Crystal; Symmetry; Case; Theory; Mean radial shift ⟨Δr⟩ of the defect's first neighbours (negative if inward) [angstrom]; Greatest distance moved by any host atom [angstrom]
La2Pd3RuGe4; P-4m2; neutral Ge vacancy (site 1 of 3), 30-atom cell; r²SCAN; -0.054; 0.056
Co2Pt3Ni; P-3; neutral Ni vacancy, 36-atom cell; GGA-PBEsol; -0.001; 0.054
Rh3CuAl4; #47; neutral missing Al atom (v_Al) (next to 8 Rh), simulation box of 32 atoms; r²SCAN; 0.027; 0.071
Fe3Ir; #225; neutral missing Ir atom (v_Ir), simulation box of 32 atoms; r²SCAN; -0.114; 0.114
Sr2TiPd3As4; #115; neutral Pd-on-Ti antisite defect (Pd_Ti), simulation box of 40 atoms; r²SCAN; 0.116; 0.152
Zr2RhPt3Si4; #115; neutral missing Si atom (v_Si) (site 3 of 3), simulation box of 40 atoms; r²SCAN; -0.034; 0.099
YbCu4Cd; F-43m; neutral Cd vacancy, 24-atom cell; r²SCAN; 0.004; 0.136
TaW2Mo; #99; neutral Ta-on-W antisite defect (Ta_W) (8-fold site), simulation box of 32 atoms; r²SCAN; 0.019; 0.019